First-principles data

1. bismuth(0001)–scheelite-type calcium molybdate (001) interface: r2SCAN+rVV10 with HSE06 band edges n-type barrier height 0.75 eV
2. La2Sb on GaSb(001): r2SCAN with HSE06 band edges (remark: this method failed its lab check) n-type barrier height 0.17 eV, p-type barrier height 0.37 eV
3. HfGa3/diamond(100) interface: r2SCAN with HSE06 band edges (remark: this method failed its lab check) n-type barrier height 3.61 eV, p-type barrier height 1.69 eV
4. silicon covered by amorphous Y0.8Al0.2O1.5: r2SCAN with hybrid band edges (remark: a learned potential made the glass; this method failed its lab check) conduction band discontinuity (insulator minus the semiconductor) 2.044 eV, valence band discontinuity (barrier for holes from the semiconductor into the insulator) 2.935 eV
5. titanium aluminide/AlGaN2(10-10) interface: r2SCAN with HSE06 band edges (remark: this method failed its lab check) n-type barrier height 1.40 eV, p-type barrier height 2.78 eV
6. amorphous La0.7Al0.3O1.5 on GaN: r2SCAN with hybrid band edges (remark: a learned potential made the glass; this method failed a lab check: barrier for electrons) conduction band discontinuity (insulator minus the semiconductor) 1.714 eV
7. gallium(010)–zircon-type yttrium orthovanadate (110) interface: r2SCAN+rVV10 with HSE06 band edges n-type barrier height 0.35 eV
8. Fm-3m LaSe(100) on P63/mmc Li3As(10-11): r2SCAN+rVV10 with HSE06 band edges (remark: this method failed a lab check: a barrier's change between two metals on one substrate) n-type barrier height -0.34 eV, p-type barrier height 1.42 eV
9. Cu3Au(111)–orthorhombic perovskite-type lanthanum indate (100) interface: r2SCAN+rVV10 with HSE06 band edges n-type barrier height 1.79 eV
10. molybdenum diselenide monolayer covered by amorphous thulium oxide: r2SCAN with hybrid band edges (remark: a learned potential made the glass; this method failed its lab check; 4f levels left out) conduction band discontinuity (insulator minus the semiconductor) 2.892 eV, valence band discontinuity (barrier for holes from the semiconductor into the insulator) 0.966 eV
11. Pt(001) on Nb2O5(110) (B-type pentoxide structure): r2SCAN+rVV10 with HSE06 band edges n-type barrier height 1.59 eV
12. platinum digermanide/aluminum nitride (0001) interface: r2SCAN with HSE06 band edges (remark: this method failed its lab check) n-type barrier height 2.77 eV, p-type barrier height 2.84 eV